Relaxed structures from a DFT study of these cases:
- an O vacancy with added S near the interface of amorphous HfO2 on amorphous In2O3
- an O vacancy near the interface of amorphous HfO2 on amorphous In2O3

They can include metastable forms and reference structures, such as a clean host or a free molecule. Learned potentials proposed many of the starting structures, and made any amorphous part.

A periodic cell (Hf40In52O157S), relaxed in r2SCAN:
250
Lattice="11 0 0 0 11 0 0 0 26.2338" pbc="T T T"
O 10.903 9.512 0.027
Hf 5.396 5.542 0.242
Hf 7.722 8.221 0.248
O 5.842 9.522 0.231
O 9.517 7.218 0.321
O 10.953 4.601 0.418
In 9.828 0.247 0.62
O 1.085 0.864 0.551
O 7.724 0.898 0.737
O 3.801 6.583 0.663
In 1.724 5.775 0.75
O 2.708 3.739 0.996
O 2.829 9.704 1.117
In 5.728 0.402 1.371
In 0.759 2.923 1.375
O 3.779 1.328 1.589
In 4.401 8.4 1.573
O 8.684 9.437 1.684
O 6.528 7.46 1.83
O 9.906 2.01 1.859
In 7.934 2.9 2.01
O 5.556 4.735 2.045
In 10.672 8.409 1.957
O 1.457 7.364 2.217
In 2.141 0.178 2.443
O 6.091 2.101 2.617
In 4.189 3.16 2.657
O 0.998 4.837 2.865
O 8.206 4.73 3.089
O 0.213 10.239 3.112
O 5.623 10.182 3.157
O 1.369 1.993 3.269
In 7.45 9.104 3.325
In 6.456 6.002 3.468
O 4.277 7.553 3.541
In 10.122 5.388 3.603
O 9.868 7.489 3.737
In 10.294 1.441 3.877
In 2.382 6.526 3.873
O 8.255 1.989 4.053
O 3.494 4.592 4.162
In 6.336 0.955 4.507
O 2.718 10.546 4.46
O 4.306 2.084 4.582
In 1.574 3.66 4.614
O 10.425 3.463 4.721
O 7.071 7.601 4.656
O 7.907 10.42 4.877
In 4.312 9.069 5.038
In 0.858 9.646 5.085
In 8.256 3.604 5.43
O 6.39 5.015 5.404
O 2.308 8.093 5.436
O 1.265 5.63 5.575
O 10.718 0.496 5.666
O 9.205 5.498 5.691
In 8.917 7.531 5.718
In 4.788 3.718 5.806
In 3.193 0.932 6.026
O 5.109 10.833 6.057
O 6.668 2.393 6.182
O 1.835 2.611 6.401
O 10.382 8.896 6.458
In 9.007 10.58 6.59
O 4.723 7.987 6.883
In 10.751 4.891 6.979
In 2.635 6.715 7.071
O 4.179 5.191 7.239
In 6.062 6.291 7.153
O 9.665 3.023 7.369
O 7.623 7.808 7.368
In 0.343 1.566 7.48
O 4.207 2.323 7.488
O 1.884 10.91 7.452
In 5.955 1.199 7.743
O 7.455 10.722 7.994
O 1.542 4.986 8.139
O 10.127 6.456 8.267
In 5.944 9.127 8.282
O 10.143 0.053 8.379
In 2.949 3.593 8.52
O 7.346 4.91 8.487
In 0.342 9.187 8.524
O 1.714 7.646 8.661
O 4.688 10.823 8.939
In 8.656 3.286 9.238
In 8.34 6.917 9.223
O 1.483 2.163 9.319
O 6.083 7.178 9.314
In 2.669 0.34 9.435
O 6.61 2.175 9.538
In 0.658 6 9.722
O 9.605 8.761 9.749
O 10.295 4.339 9.918
In 8.658 10.694 9.947
In 6.035 4.251 9.996
O 4.068 4.307 10.149
O 1.409 9.956 10.249
O 6.698 9.741 10.354
O 9.311 1.714 10.66
In 5.567 0.515 10.825
In 0.275 2.939 11.022
O 3.608 1.071 11.205
O 3.837 7.363 11.22
O 7.63 4.173 11.286
In 5.968 7.867 11.306
O 1.609 4.64 11.407
O 8.089 7.039 11.362
O 0.62 7.11 11.465
In 2.161 8.594 11.621
In 9.844 8.274 11.845
In 3.555 5.371 11.932
O 8.896 10.18 12.115
In 8.108 2.468 12.357
O 6.682 0.963 12.457
O 0.841 1.739 12.656
In 2.964 2.072 12.924
O 9.983 4.061 12.92
O 5.731 9.012 13.032
O 0.479 9.355 12.962
O 4.284 3.619 13.059
In 8.299 5.499 13.122
In 0.505 5.57 13.063
In 10.471 0.096 13.152
S 5.846 6.041 13.313
O 3.16 9.218 13.32
O 9.838 6.986 13.495
In 7.293 10.194 13.532
O 2.951 6.341 13.76
O 9.255 1.639 13.927
O 7.213 3.476 14.146
O 1.543 3.902 14.165
Hf 4.338 8.005 14.42
O 3.555 0.954 14.549
In 2.032 10.277 14.638
Hf 0.089 2.657 14.664
Hf 5.275 3.941 14.801
O 0.446 0.53 15.05
O 8.767 9.194 14.982
O 6.966 0.403 15.241
O 0.413 6.014 15.226
Hf 10.294 7.753 15.434
O 8.398 6.058 15.458
Hf 2.314 5.447 15.558
O 5.971 8.204 15.553
Hf 7.98 2.279 15.663
O 9.675 3.626 15.694
O 1.079 8.656 15.706
O 3.526 3.793 15.865
O 3.729 9.688 15.907
Hf 4.832 0.516 16.127
O 5.88 2.522 16.232
O 3.41 7.085 16.17
O 5.796 5.263 16.384
O 9.222 0.97 16.551
O 0.927 2.402 16.558
Hf 7.046 6.972 16.552
Hf 8.143 10.234 16.687
Hf 9.377 4.923 17.206
O 9.844 6.946 17.254
Hf 2.485 8.557 17.274
O 10.121 9.706 17.326
Hf 0.11 0.659 17.437
O 6.024 10.475 17.353
O 8 3.323 17.483
O 1.873 5.005 17.481
O 3.68 1.151 17.592
Hf 2.56 3.026 17.672
O 7.718 8.484 17.745
O 1.665 10.372 17.826
Hf 6.225 4.071 17.956
O 7.532 5.711 18.25
O 1.088 7.498 18.272
O 4.4 3.474 18.512
O 10.607 4.45 18.724
O 8.116 10.757 18.759
O 1.496 1.608 18.931
Hf 10.256 8.342 18.87
O 10.104 1.496 19.043
O 3.356 8.987 19.14
Hf 6.462 9.68 19.127
Hf 2.943 0.112 19.377
Hf 1.309 5.74 19.373
O 5.837 7.784 19.43
O 2.12 3.793 19.664
O 3.277 6.083 19.712
O 4.959 10.822 19.888
O 9.027 7.198 19.959
Hf 0.194 2.917 20.099
O 6.123 4.482 20.078
Hf 7.133 6.402 20.279
O 10.411 9.865 20.251
Hf 8.912 0.572 20.404
Hf 4.089 3.7 20.505
O 0.455 7.441 20.618
Hf 4.033 7.607 20.573
O 7.188 1.797 20.659
O 3.644 1.719 20.8
O 7.129 10.184 21.083
O 0.296 4.906 21.168
O 1.935 10.688 21.174
O 9.568 2.467 21.322
O 8.437 5.107 21.319
Hf 5.614 0.791 21.555
O 5.472 6.649 21.629
Hf 0.803 9.103 21.769
Hf 7.442 3.474 21.852
Hf 9.877 6.516 21.858
O 1.063 2.441 21.974
O 3.188 4.695 21.996
O 7.798 7.558 22.045
O 2.732 7.999 22.064
O 5.354 2.872 22.163
O 9.294 0.1 22.379
O 9.991 8.506 22.673
O 4.243 10.894 22.716
Hf 2.477 1.056 22.789
Hf 8.023 9.544 22.877
Hf 1.306 4.422 23.013
O 0.583 6.421 23.236
Hf 10.234 1.743 23.253
O 6.479 4.761 23.259
O 6.767 0.305 23.518
O 8.227 2.755 23.512
Hf 6.556 6.768 23.484
Hf 4.431 4.378 23.609
O 6.163 8.799 23.68
O 0.814 0.527 23.753
O 2.971 2.8 23.816
O 9.117 6.279 23.94
O 1.141 8.982 23.853
O 10.757 3.611 24.007
Hf 2.612 7.277 24.055
O 4.622 6.381 24.166
O 2.503 5.215 24.469
Hf 5.028 10.29 24.541
Hf 10.451 7.863 24.727
O 8.584 9.033 24.82
O 3.133 0.422 24.852
O 3.517 8.903 24.896
O 9.371 1.09 25.004
Hf 7.439 1.744 25.09
In 9.397 4.69 25.292
O 4.928 3.87 25.522
O 5.473 1.147 25.562
O 6.873 6.585 25.568
O 1.263 7.332 25.644
Hf 1.807 10.071 25.564
In 3.502 2.235 25.874
O 7.86 3.555 26.161

A periodic cell (Hf40In52O157S, charge +3, net moment 1 μB), relaxed in r2SCAN:
250
Lattice="11 0 0 0 11 0 0 0 26.2338" pbc="T T T"
O 10.858 9.449 0.014
Hf 7.699 8.111 0.199
Hf 5.572 5.44 0.327
O 9.505 7.128 0.292
O 5.825 9.45 0.257
O 1.053 0.752 0.549
O 10.948 4.526 0.467
In 1.827 5.587 0.48
In 9.768 0.168 0.606
O 3.874 6.395 0.566
O 7.7 0.854 0.726
O 2.687 3.609 0.973
O 2.697 9.529 1.181
In 0.734 2.772 1.258
In 5.726 0.313 1.384
In 4.353 8.259 1.388
O 3.772 1.211 1.581
O 6.471 7.174 1.642
O 8.629 9.338 1.659
O 9.883 1.921 1.856
In 10.649 8.333 1.886
In 7.918 2.838 2.027
O 5.57 4.557 2.1
O 1.462 7.152 2.078
In 2.118 0.116 2.447
O 6.099 1.978 2.644
In 4.181 3.013 2.686
O 1.082 5.015 2.866
O 8.228 4.696 3.022
O 0.196 10.158 3.062
O 1.376 1.998 3.198
O 5.585 10.13 3.224
In 7.441 9.145 3.318
In 6.465 5.905 3.438
O 4.261 7.481 3.39
In 10.122 5.331 3.544
O 10.041 7.441 3.715
In 10.303 1.42 3.877
In 2.454 6.428 3.851
O 8.267 1.986 4.094
O 3.516 4.466 4.16
O 7.167 7.529 4.478
O 2.665 10.542 4.485
In 6.346 0.927 4.554
O 4.343 1.957 4.647
O 10.476 3.451 4.628
In 1.596 3.598 4.618
In 4.229 9.04 4.836
O 7.871 10.399 4.915
In 0.788 9.564 5.032
O 2.244 8.033 5.292
O 6.404 4.964 5.396
In 8.279 3.582 5.474
O 1.343 5.549 5.588
In 8.963 7.486 5.604
O 10.71 0.456 5.659
O 9.256 5.457 5.651
In 4.795 3.655 5.822
In 3.184 0.846 6.115
O 6.681 2.357 6.213
O 5.096 10.659 6.165
O 1.819 2.516 6.376
O 10.35 8.858 6.454
O 4.622 7.847 6.61
In 8.999 10.541 6.616
In 10.811 4.893 6.97
In 2.642 6.698 7.015
In 6.012 6.263 7.123
O 7.557 7.832 7.131
O 4.189 5.132 7.248
O 9.671 3.06 7.372
In 0.346 1.541 7.507
O 4.19 2.277 7.507
O 1.87 10.848 7.563
In 5.989 1.273 7.83
In 5.765 9.263 7.799
O 7.426 10.705 8.044
O 1.599 4.979 8.154
O 10.133 6.418 8.252
O 10.142 0.018 8.375
In 3.027 3.613 8.597
O 7.307 5.083 8.552
O 1.718 7.66 8.602
In 0.374 9.214 8.554
In 8.303 7.101 8.953
O 4.691 10.819 9.009
O 5.965 7.647 9.133
O 1.536 2.145 9.326
In 8.756 3.409 9.293
In 2.661 0.308 9.537
O 6.604 2.275 9.57
In 0.693 6.027 9.7
O 9.546 8.743 9.751
O 10.483 4.294 9.969
In 8.658 10.705 9.964
O 4.143 4.356 10.203
In 6.143 4.375 10.18
O 1.363 9.944 10.391
O 9.392 1.685 10.579
In 5.562 0.768 10.802
O 6.706 9.984 10.772
O 8.154 6.822 11.044
In 0.388 2.832 11.058
In 5.396 8.344 11.055
O 3.598 1.178 11.248
O 7.895 4.007 11.244
O 3.551 7.368 11.319
O 0.468 7.118 11.448
O 1.698 4.695 11.498
S 6.748 6.396 11.828
In 9.67 8.2 11.868
In 1.919 8.622 11.872
In 3.61 5.392 11.996
O 8.957 10.218 12.098
In 8.225 2.29 12.296
O 6.577 1.104 12.533
O 1.017 1.806 12.775
In 3.115 2.253 12.976
O 10.117 3.908 12.972
In 0.419 5.562 12.987
O 4.517 3.78 13.068
O 5.594 8.916 13.14
O 0.175 9.008 13.303
In 7.13 10.231 13.293
In 8.359 5.112 13.427
O 9.595 6.812 13.5
O 3.017 9.093 13.533
In 10.229 10.806 13.666
O 9.296 1.63 13.975
O 7.216 3.385 14.065
O 4.116 6.122 14.166
O 1.589 4.079 14.252
O 3.675 1.067 14.57
Hf 0.153 2.723 14.587
Hf 4.469 8.197 14.73
O 8.804 9.397 14.695
O 6.966 5.769 14.835
O 0.868 6.517 14.809
In 2.242 10.51 14.797
Hf 5.412 4.321 14.874
O 0.511 0.613 15.133
O 6.93 0.39 15.171
Hf 10.485 8.006 15.22
Hf 7.956 2.23 15.632
O 9.629 3.719 15.608
Hf 2.494 5.554 15.585
O 6.215 8.39 15.716
O 1.2 8.933 15.737
O 3.606 3.859 15.908
O 3.881 9.82 16.034
Hf 4.925 0.661 16.192
O 5.919 2.662 16.223
O 9.246 6.579 16.342
O 3.344 7.268 16.327
Hf 8.086 10.115 16.543
O 9.169 0.867 16.565
O 0.873 2.519 16.584
Hf 7.105 6.847 16.554
O 5.597 5.404 16.81
O 10.047 9.401 16.935
Hf 9.38 4.765 17.317
Hf 0.108 0.814 17.417
O 1.792 5.095 17.392
Hf 2.242 8.568 17.412
O 8.027 3.248 17.481
O 6.227 10.716 17.469
O 3.651 1.194 17.604
Hf 2.57 3.142 17.667
O 7.817 8.407 17.773
O 1.52 10.453 17.9
Hf 6.231 4.013 18.048
O 0.654 7.507 18.121
O 7.649 5.618 18.287
O 4.399 3.425 18.571
O 10.628 4.471 18.779
Hf 9.917 8.632 18.841
O 8.461 10.421 18.805
O 1.5 1.714 18.932
O 10.083 1.571 19.042
Hf 6.556 9.687 19.14
O 3.184 9.072 19.192
Hf 2.929 0.175 19.39
Hf 1.213 5.847 19.388
O 5.836 7.84 19.366
O 3.143 6.298 19.586
O 2.131 3.913 19.651
O 9.036 7.211 19.918
O 4.963 10.742 19.914
Hf 0.233 2.945 20.143
O 6.114 4.477 20.113
Hf 7.131 6.411 20.257
O 10.482 9.91 20.266
Hf 8.938 0.603 20.435
Hf 4.082 3.665 20.543
Hf 4.022 7.699 20.519
O 7.199 1.793 20.6
O 0.493 7.432 20.645
O 3.652 1.704 20.801
O 7.186 10.222 21.063
O 0.28 4.91 21.19
O 1.92 10.745 21.197
O 9.58 2.481 21.349
O 8.436 5.121 21.286
O 5.464 6.68 21.527
Hf 5.627 0.772 21.557
Hf 0.84 9.099 21.748
Hf 7.453 3.481 21.838
Hf 9.896 6.521 21.845
O 1.088 2.464 21.993
O 3.193 4.718 22.003
O 7.801 7.565 22.022
O 2.775 8.067 22.055
O 5.37 2.838 22.166
O 9.312 0.112 22.382
O 10.01 8.509 22.654
O 4.247 10.9 22.728
Hf 2.464 1.042 22.819
Hf 8.049 9.541 22.888
Hf 1.313 4.424 23.021
O 6.456 4.776 23.192
O 0.66 6.442 23.212
Hf 10.231 1.765 23.287
Hf 6.465 6.793 23.396
O 6.775 0.312 23.508
O 8.217 2.78 23.526
Hf 4.446 4.365 23.619
O 6.161 8.819 23.651
O 0.801 0.56 23.797
O 3.001 2.786 23.817
O 1.155 9 23.842
O 9.23 6.248 23.913
O 10.776 3.623 24.041
O 4.55 6.403 23.993
Hf 2.62 7.283 24.007
O 2.485 5.191 24.532
Hf 5.017 10.28 24.528
Hf 10.47 7.832 24.693
O 8.581 8.99 24.808
O 3.122 0.376 24.879
O 3.527 8.868 24.947
O 9.351 1.104 25.021
Hf 7.421 1.751 25.088
In 9.386 4.701 25.326
O 6.889 6.522 25.425
O 4.979 3.845 25.512
O 5.475 1.098 25.573
O 1.276 7.327 25.633
Hf 1.78 10.026 25.573
In 3.564 2.194 25.858
O 7.814 3.579 26.191

A periodic cell (Hf40In52O157S, charge +3, net moment 1 μB), relaxed in r2SCAN:
250
Lattice="11 0 0 0 11 0 0 0 26.2338" pbc="T T T"
O 10.878 9.463 0.018
Hf 7.713 8.145 0.199
O 5.853 9.468 0.235
Hf 5.569 5.469 0.331
O 9.523 7.144 0.284
O 10.986 4.544 0.445
In 1.846 5.617 0.486
In 9.794 0.187 0.599
O 1.077 0.769 0.551
O 3.887 6.443 0.569
O 7.724 0.869 0.719
O 2.709 3.633 0.973
O 2.729 9.545 1.185
In 0.758 2.798 1.271
In 5.748 0.328 1.372
In 4.395 8.293 1.432
O 3.788 1.223 1.568
O 6.49 7.223 1.674
O 8.639 9.347 1.67
O 9.905 1.939 1.844
In 10.643 8.34 1.904
In 7.937 2.849 2.022
O 5.565 4.585 2.101
O 1.448 7.15 2.098
In 2.136 0.127 2.452
O 6.106 1.997 2.631
In 4.182 3.024 2.683
O 1.071 5.017 2.874
O 8.249 4.72 2.98
O 0.202 10.173 3.059
O 1.396 2.007 3.209
O 5.592 10.109 3.187
In 7.445 9.101 3.327
In 6.496 5.898 3.447
O 4.254 7.48 3.415
In 10.122 5.351 3.582
O 10.01 7.466 3.748
In 10.309 1.411 3.86
In 2.448 6.423 3.868
O 8.271 1.978 4.074
O 3.503 4.456 4.169
In 6.342 0.913 4.529
O 7.152 7.516 4.534
O 2.657 10.531 4.486
O 4.336 1.936 4.628
O 10.468 3.437 4.617
In 1.58 3.603 4.644
In 4.222 9.025 4.865
O 7.857 10.392 4.903
In 0.773 9.556 5.033
O 2.232 8.029 5.308
O 6.415 4.923 5.383
In 8.291 3.541 5.493
O 1.306 5.549 5.598
O 10.702 0.457 5.652
O 9.244 5.436 5.658
In 8.946 7.467 5.686
In 4.802 3.629 5.809
In 3.172 0.831 6.107
O 6.684 2.312 6.204
O 5.084 10.627 6.163
O 1.816 2.544 6.427
O 10.332 8.871 6.461
O 4.607 7.82 6.637
In 8.976 10.549 6.603
In 10.771 4.906 7.022
In 2.624 6.699 7.033
In 6.011 6.229 7.102
O 4.17 5.107 7.227
O 7.538 7.772 7.213
O 9.638 3.039 7.348
In 0.32 1.525 7.505
O 4.189 2.244 7.469
O 1.846 10.847 7.551
In 5.958 1.209 7.8
In 5.759 9.205 7.841
O 7.4 10.662 8.037
O 1.571 5.021 8.168
O 10.071 6.471 8.25
O 10.098 0.029 8.368
In 2.93 3.551 8.489
O 7.26 5.013 8.521
O 1.684 7.686 8.604
In 0.293 9.194 8.568
O 4.656 10.78 8.999
In 8.224 7.027 9.107
O 5.937 7.59 9.181
O 1.484 2.115 9.335
In 8.7 3.357 9.268
In 2.609 0.264 9.533
O 6.595 2.189 9.549
In 0.636 6.07 9.704
O 9.486 8.762 9.747
O 10.431 4.302 9.855
In 8.614 10.708 9.954
In 6.041 4.276 10.078
O 4.032 4.124 10.156
O 1.259 9.971 10.431
O 9.373 1.68 10.61
In 5.538 0.677 10.791
O 6.703 9.919 10.775
In 0.326 2.905 11.034
In 5.417 8.256 11.111
O 7.822 3.974 11.181
O 8.22 6.753 11.203
O 3.564 1.017 11.282
O 3.452 7.408 11.321
O 1.618 4.712 11.471
O 0.414 7.148 11.455
In 3.567 5.358 11.847
S 6.072 6.035 11.929
In 9.601 8.219 11.864
In 1.872 8.644 11.912
O 8.957 10.269 12.104
In 8.151 2.303 12.307
O 6.532 1.068 12.525
O 0.951 1.776 12.735
In 3.122 2.174 12.929
O 10.076 3.946 12.899
In 8.251 5.256 13.05
In 0.381 5.599 12.994
O 4.356 3.789 13.104
In 10.517 0.06 13.249
O 5.609 8.895 13.166
O 0.131 9.095 13.285
In 7.166 10.223 13.325
O 9.596 6.831 13.538
O 2.945 9.132 13.616
O 9.3 1.643 13.943
O 7.2 3.451 14.005
O 1.485 4.157 14.284
O 4.121 6.154 14.28
O 3.688 1.095 14.585
Hf 0.101 2.766 14.604
O 0.941 6.694 14.714
Hf 4.439 8.206 14.744
Hf 5.41 4.421 14.804
O 7.076 5.837 14.758
O 8.675 9.277 14.754
In 2.252 10.573 14.903
O 0.499 0.63 15.082
Hf 10.36 8.021 15.126
O 6.947 0.447 15.162
Hf 7.952 2.317 15.584
O 9.636 3.744 15.621
Hf 2.469 5.598 15.57
O 6.107 8.395 15.798
O 1.093 8.941 15.823
O 3.591 3.919 15.913
O 3.857 9.863 16.096
Hf 4.949 0.72 16.194
O 5.918 2.727 16.188
O 3.252 7.343 16.343
O 9.343 6.631 16.366
Hf 7.155 6.894 16.465
Hf 8.125 10.219 16.511
O 9.179 0.964 16.553
O 0.88 2.525 16.572
O 5.634 5.468 16.726
O 10.184 9.558 16.906
Hf 9.394 4.803 17.321
Hf 0.106 0.832 17.405
O 1.747 5.14 17.382
O 6.263 10.762 17.445
O 8.02 3.301 17.463
Hf 2.302 8.594 17.549
O 3.695 1.266 17.613
Hf 2.575 3.201 17.645
O 7.91 8.471 17.707
O 1.601 10.503 17.837
Hf 6.228 4.082 17.992
O 7.654 5.686 18.24
O 0.673 7.585 18.201
O 4.401 3.514 18.552
O 10.622 4.5 18.799
Hf 9.916 8.666 18.812
O 8.504 10.466 18.781
O 1.524 1.746 18.927
O 10.114 1.595 19.04
Hf 6.592 9.734 19.116
O 3.234 9.139 19.259
Hf 2.973 0.249 19.391
Hf 1.214 5.878 19.41
O 5.882 7.893 19.375
O 3.14 6.402 19.53
O 2.152 3.963 19.645
O 9.082 7.234 19.899
O 5.019 10.819 19.881
Hf 0.261 2.971 20.143
O 6.151 4.507 20.079
Hf 7.169 6.436 20.233
O 10.507 9.914 20.247
Hf 8.964 0.635 20.433
Hf 4.116 3.701 20.532
O 7.235 1.821 20.6
Hf 4.068 7.715 20.551
O 0.54 7.434 20.713
O 3.675 1.746 20.792
O 7.226 10.25 21.041
O 0.303 4.931 21.202
O 1.941 10.782 21.189
O 9.608 2.507 21.343
O 8.461 5.153 21.277
O 5.506 6.677 21.518
Hf 5.664 0.805 21.554
Hf 7.484 3.51 21.827
Hf 0.864 9.132 21.754
Hf 9.919 6.55 21.859
O 1.115 2.492 21.992
O 3.223 4.756 21.989
O 7.832 7.596 22.002
O 5.401 2.871 22.147
O 2.811 8.088 22.068
O 9.346 0.132 22.37
O 10.035 8.539 22.662
O 4.272 10.928 22.712
Hf 2.485 1.065 22.819
Hf 8.073 9.566 22.879
Hf 1.337 4.445 23.029
O 6.49 4.792 23.198
Hf 10.253 1.789 23.284
O 0.653 6.448 23.255
Hf 6.525 6.804 23.4
O 6.8 0.33 23.488
O 8.237 2.789 23.51
Hf 4.474 4.397 23.613
O 6.183 8.835 23.626
O 0.821 0.583 23.789
O 3.026 2.816 23.809
O 1.181 9.02 23.844
O 9.206 6.28 23.909
O 10.789 3.649 24.033
O 4.593 6.429 23.988
Hf 2.654 7.308 24.019
O 2.521 5.219 24.529
Hf 5.041 10.296 24.514
Hf 10.493 7.856 24.7
O 8.595 9.013 24.805
O 3.141 0.394 24.87
O 3.557 8.894 24.94
O 9.373 1.117 25.011
Hf 7.447 1.774 25.084
In 9.407 4.736 25.332
O 6.898 6.549 25.444
O 4.996 3.874 25.51
O 5.499 1.119 25.557
O 1.31 7.365 25.642
Hf 1.809 10.038 25.586
In 3.585 2.214 25.852
O 7.845 3.588 26.179

A periodic cell (Hf40In52O157S, charge +3, net moment 1 μB), relaxed in r2SCAN:
250
Lattice="11 0 0 0 11 0 0 0 26.2338" pbc="T T T"
O 10.9 9.498 0.038
Hf 5.39 5.507 0.151
Hf 7.735 8.223 0.216
O 9.525 7.209 0.312
O 5.845 9.524 0.253
O 1.104 0.823 0.535
O 10.957 4.582 0.485
In 9.781 0.203 0.607
In 1.793 5.687 0.622
O 7.711 0.905 0.741
O 3.815 6.553 0.659
O 2.711 3.697 0.98
In 0.759 2.823 1.239
O 2.728 9.614 1.198
In 5.735 0.405 1.38
In 4.408 8.389 1.504
O 3.793 1.307 1.585
O 8.665 9.436 1.695
O 9.917 1.952 1.837
O 6.565 7.522 1.854
In 7.957 2.867 1.974
O 5.579 4.692 1.952
In 10.635 8.45 1.953
O 1.478 7.367 2.163
In 2.135 0.21 2.446
O 6.11 2.097 2.64
In 4.202 3.16 2.66
O 8.388 4.798 2.721
O 1.155 5.169 2.854
O 0.22 10.264 3.12
O 1.394 2.099 3.202
In 6.696 5.9 3.236
O 5.568 10.219 3.2
In 7.375 9.116 3.318
In 10.181 5.366 3.538
O 4.248 7.677 3.506
O 9.978 7.47 3.721
In 10.32 1.482 3.86
In 2.476 6.58 3.915
O 8.29 2.097 4.085
O 3.54 4.638 4.181
In 6.345 1.03 4.532
O 2.653 10.707 4.502
O 4.272 2.153 4.604
O 10.539 3.513 4.622
In 1.657 3.69 4.637
O 7.2 7.484 4.592
O 7.869 10.445 4.834
In 4.227 9.288 4.892
In 0.844 9.732 5.123
O 6.489 4.952 5.15
O 2.272 8.165 5.398
In 8.347 3.571 5.586
O 1.351 5.644 5.618
O 10.635 0.531 5.669
O 9.285 5.469 5.651
In 9.114 7.503 5.685
In 4.857 3.792 5.8
In 3.191 1.018 6.128
O 5.098 10.961 6.075
O 6.676 2.451 6.214
In 6.14 6.707 6.327
O 1.753 2.641 6.489
O 10.405 8.932 6.476
In 8.935 10.53 6.582
O 4.71 8.207 6.667
In 10.823 4.892 7.02
O 4.488 5.487 7.136
In 2.653 6.803 7.059
O 7.66 7.869 7.23
O 9.629 3.08 7.383
In 0.232 1.532 7.512
O 4.233 2.502 7.464
O 1.831 10.934 7.501
In 5.956 1.299 7.78
O 7.372 10.688 7.956
O 1.672 5.047 8.139
O 10.208 6.531 8.219
In 5.785 9.263 8.198
O 10.062 0 8.385
O 7.439 5.024 8.426
In 2.751 3.394 8.593
In 0.256 9.133 8.597
O 1.763 7.711 8.682
O 4.549 10.939 8.892
In 8.32 6.966 9.039
In 5.501 5.282 9.103
O 5.821 7.375 9.18
In 8.51 3.4 9.346
O 1.335 2.056 9.388
In 2.529 0.241 9.547
O 6.793 1.977 9.585
In 0.712 5.998 9.72
O 9.485 8.751 9.749
O 10.366 4.314 9.848
In 8.539 10.739 9.928
O 4.012 4.25 9.983
O 6.518 9.812 10.366
O 1.28 9.885 10.447
In 5.47 0.665 10.747
O 9.32 1.702 10.697
In 0.174 2.885 11.096
O 7.871 7.137 11.127
O 3.511 1.107 11.239
In 5.772 7.976 11.227
O 7.979 4.104 11.395
O 1.653 4.637 11.448
O 0.481 7.108 11.449
O 3.683 7.256 11.364
S 6.294 5.396 11.643
In 2.031 8.524 11.829
In 3.654 5.216 11.879
In 9.627 8.173 11.851
O 8.863 10.19 12.069
In 7.982 2.231 12.318
O 6.496 0.846 12.494
O 0.873 1.679 12.726
In 3.007 2.137 12.994
O 10.171 3.897 12.965
In 0.463 5.546 12.993
O 4.383 3.652 13.117
O 5.793 8.662 13.178
O 0.157 9.051 13.276
In 10.438 10.99 13.26
In 8.386 5.109 13.375
O 9.629 6.787 13.479
O 3.081 9.058 13.52
In 7.206 10.12 13.466
O 9.237 1.593 13.931
O 7.171 3.351 14.051
O 1.582 3.972 14.244
O 4.121 6.04 14.244
O 3.631 0.995 14.59
Hf 0.101 2.68 14.614
O 6.996 5.791 14.747
Hf 4.468 8.098 14.749
Hf 5.381 4.316 14.835
O 0.898 6.502 14.78
O 8.752 9.273 14.781
In 2.216 10.424 14.816
O 0.48 0.562 15.082
O 6.923 0.371 15.199
Hf 10.478 8.037 15.169
Hf 7.942 2.219 15.635
O 9.605 3.71 15.594
Hf 2.485 5.505 15.59
O 6.155 8.35 15.787
O 1.205 8.861 15.76
O 3.602 3.821 15.931
O 3.869 9.764 16.053
Hf 4.908 0.62 16.203
O 5.916 2.637 16.231
O 9.304 6.57 16.338
O 3.338 7.214 16.351
Hf 7.161 6.831 16.5
O 9.161 0.889 16.579
O 0.847 2.466 16.593
Hf 8.119 10.122 16.577
O 5.649 5.385 16.747
O 10.102 9.49 16.984
Hf 9.396 4.755 17.325
Hf 0.099 0.737 17.407
O 1.773 5.059 17.404
Hf 2.27 8.531 17.443
O 8.033 3.245 17.483
O 6.222 10.68 17.474
O 3.667 1.177 17.625
Hf 2.561 3.1 17.663
O 7.854 8.383 17.774
O 1.58 10.426 17.882
Hf 6.231 4.009 18.021
O 0.671 7.494 18.178
O 7.659 5.619 18.269
O 4.394 3.438 18.558
O 10.622 4.449 18.805
Hf 9.924 8.608 18.84
O 8.447 10.406 18.823
O 1.503 1.668 18.94
O 10.099 1.524 19.043
Hf 6.55 9.663 19.147
O 3.186 9.017 19.253
Hf 2.933 0.142 19.4
Hf 1.22 5.818 19.417
O 5.844 7.815 19.428
O 3.168 6.236 19.631
O 2.125 3.875 19.655
O 9.072 7.165 19.925
O 4.968 10.736 19.906
Hf 0.241 2.91 20.142
O 6.123 4.479 20.099
Hf 7.149 6.394 20.264
O 10.495 9.869 20.267
Hf 8.934 0.594 20.433
Hf 4.075 3.665 20.523
O 7.199 1.781 20.59
Hf 4.04 7.636 20.581
O 0.534 7.394 20.711
O 3.655 1.697 20.802
O 7.179 10.212 21.069
O 0.296 4.895 21.213
O 1.931 10.722 21.214
O 9.581 2.474 21.332
O 8.435 5.119 21.325
Hf 5.625 0.763 21.546
O 5.497 6.638 21.623
Hf 7.461 3.463 21.827
Hf 0.853 9.079 21.768
Hf 9.903 6.517 21.868
O 1.078 2.443 22.01
O 3.195 4.72 22
O 7.822 7.579 22.01
O 2.798 8.004 22.121
O 5.373 2.847 22.151
O 9.33 0.101 22.371
O 10.025 8.507 22.675
O 4.258 10.881 22.721
Hf 2.475 1.032 22.822
Hf 8.054 9.543 22.887
Hf 1.313 4.419 23.052
Hf 10.241 1.752 23.279
O 6.504 4.733 23.255
O 0.571 6.4 23.305
O 6.777 0.284 23.494
O 8.229 2.718 23.48
Hf 6.61 6.742 23.459
Hf 4.463 4.351 23.577
O 6.21 8.769 23.711
O 0.818 0.539 23.81
O 2.987 2.795 23.813
O 9.086 6.291 23.937
O 1.177 8.977 23.866
O 10.763 3.615 24.058
Hf 2.659 7.279 24.081
O 4.668 6.338 24.193
O 2.514 5.209 24.524
Hf 5.052 10.278 24.53
Hf 10.48 7.855 24.724
O 8.627 9.062 24.825
O 3.151 0.386 24.868
O 9.361 1.082 25.009
O 3.552 8.88 24.962
Hf 7.437 1.754 25.073
In 9.398 4.732 25.337
O 4.954 3.812 25.478
O 5.489 1.118 25.551
O 6.893 6.578 25.578
Hf 1.806 10.051 25.575
O 1.29 7.343 25.667
In 3.542 2.207 25.857
O 7.867 3.543 26.122
